According to DFT (r2SCAN), BaPdAuGaSn (P4/nmm) has a R(450 nm) of 47 %, a R(550 nm) of 59 %, a R(633 nm) of 66 % and a R(650 nm) of 66 %. At the DFT (r2SCAN) level, C14 MgIr$_{2}$ shows a R(450 nm) of 65 %, a R(550 nm) of 65 %, a R(633 nm) of 60 % and a R(650 nm) of 61 %.